Calculated properties

With r2SCAN+rVV10, we obtain for the etch step (*Si)SiF3 + HCl(g) → *SiH + SiClF3(g) (HCl breaking the last Si-Si back bond; once the site has reacted with 2 HF) on (2×1) Si(100) with H on every dimer atom, one each (1.18 nm² supercell) (remark: not checked against measurements; a better way to the gas may need less; other bonds change too; the product probably lies well above its usual form) a desorption energy of the gaseous product of 0.34 eV. Calculations on polar orthorhombic (Pca21) ZrO₂ with Lu on 3.12% of the cation sites and Ta on 3.12% of the cation sites (fully relaxed (zero stress), one Zr₃₀LuTaO₆₄ SQS realization, single ferroelectric domain, Voigt axes 1 ∥ long lattice vector and 3 ∥ P counted from fluorite) with DFT (PBEsol) (remark: not checked against measurements) yield an elastic constant C44 of 81 GPa, an elastic constant C55 of 84 GPa and an elastic constant C66 of 120 GPa. Calculations on the reaction N (adatom) + Ge (top layer) → N (top layer) + Ge (adatom) (an adatom's exchange into the top layer) on clean (001) surface of germanium with 2×1 periodicity (2.56 nm² supercell) with r2SCAN+rVV10 yield a zero-point correction to the activation barrier (from an intermediate) of -0.03 eV and a zero-point correction to the reaction energy of 0.00 eV. Calculations on polar orthorhombic (Pca21) ZrO2 with In on 6.25% of the cation sites and compensating vacancies on 1.56% of the O sites (stress-free, one quasi-random Zr30In2O63 cell, uniform polarization reversal with the polar and spacer layers swapping roles) with DFT (r2SCAN) (remark: not checked against measurements) yield a switching barrier of 34.8 meV per formula unit, an energy of the reversed state relative to the start, with the dopants left in place of 9.3 meV per formula unit and a spontaneous polarization (half the charge switched along c) of 47.7 μC/cm². Calculations on an O atom (bonded to 2 Ga and 1 Zn; to 1 Ga and 2 Zn without the defect; 3.41 Å from the defect) at interstitial H (charge -1; as a hydroxyl; nearest metals Ga at 2.4 Å, Ga at 2.4 Å, Zn at 2.9 Å, Ga at 2.9 Å and Ga at 3.3 Å) in amorphous ternary oxide containing gallium and zinc in a mole ratio of 5 to 1 with DFT (r2SCAN) (remark: such values missed their lab check; a learned potential made the glass; metals trap two of the electrons, and in HSE06 such forms are almost never as stable as charge +1) yield a quadrupole coupling C_Q of ¹⁷O of 5.05 MHz and a field-gradient asymmetry η of 0.38. Calculations on the gas-phase reaction ScCl2(NHMe) → ScCl2 + NHMe with a collision-limit estimate on CCSD(T)//PBE0-D3(BJ) (remark: not checked against measurements) yield a log10 of an upper bound on the high-pressure rate constant in s⁻¹ (200 °C) of -26.2, a log10 of an upper bound on the high-pressure rate constant in s⁻¹ (300 °C) of -18.4 and a log10 of an upper bound on the high-pressure rate constant in s⁻¹ (400 °C) of -12.9. With ωB97M-V/SMD//B3LYP-D4, we obtain for the first transition state in the aqueous cleavage of the Si-O bond of Si(OH)3-OH by F⁻ (3 further explicit waters, etchant at 1 mol/L, associative path; at this point: Si-F forms) a Si-O Wiberg bond order (bond to the leaving group) of 0.65, an intrinsic atomic orbital charge on the central Si of 1.90 e, an intrinsic atomic orbital charge on the leaving O of -0.95 e and a Si-F Wiberg bond order (forming bond) of 0.24. Calculations on copper atom replacing gallium in a free-standing GaS monolayer with hybrid DFT (HSE06) (remark: such sites, shapes and spins missed their lab check) yield a net spin moment (charge +2) of 0.0 μB, a distance from the Cu atom to its nearest neighbour, S (charge +2) of 2.21 Å, a Bader charge of the Cu atom (charge +2) of 0.46 e, a net spin moment (charge +1) of 1 μB, a distance from the Cu atom to its nearest neighbour, S (charge +1) of 2.17 Å and a Bader charge of the Cu atom (charge +1) of 0.67 e. With r2SCAN+rVV10, we obtain for zinc-blende GaN with charge-compensating vacancies on 4.17% of the cation sublattice and 4.17% of the N sublattice (Ga₄₆N₄₆ supercell, zero stress) (remark: not checked against measurements) an energy relative to the wurtzite phase of 27.2 meV per formula unit. With ωB97M-V//ωB97X-D3(BJ), we obtain for the formation of LuH₂⁺ by gas-phase elimination of atomic H from the rearranged molecular ion LuH₃⁺ (remark: not checked against measurements) a dissociation energy at 0 K of 1.80 eV. With r2SCAN-D4/SMD//B3LYP-D4 with no outer waters, we obtain for the aqueous-phase ligand substitution step [SiO₂F(OH)]²⁻ + HF ⇄ [SiO₂F₂]²⁻ + H₂O (remark: not checked against measurements, and ωB97M-V/SMD's mean absolute error on binding constants is 8.1 log units) a log10 of the equilibrium constant at 25 °C of 9.6. With DD-PBE0 on HSE06 geometries, we obtain for Al on a lattice site in diamond (C) (charge +1, spin 1, about C3v symmetry, nucleus: Al with 4 C at 1.76 to 1.81 Å, part of the defect, 1.81 Å from the atom with the most spin) (remark: probably depends on the cell's size) a quadrupole coupling eQVzz/h of ²⁷Al of -18.2 MHz and a net spin on the atom (in its Voronoi cell) of 0.107 electrons.